formula & case & functional & largest principal self-force constant with all other atoms frozen [eV/Å²] & on-site force constant along the intermediate principal axis (all other atoms fixed) [eV/Å²] & on-site force constant along the softest direction (all other atoms fixed) [eV/Å²] \\
\hline
low quartz (silicon dioxide) & aluminum–nitrogen defect pair ($\mathrm{Al_{Si}}$–$\mathrm{N_{O}}$), charge 0, C1 symmetry, atom: the defect's N, with 1 Si and 1 Al as neighbours & r2SCAN & 31.8 & 5.74 & 4.17 \\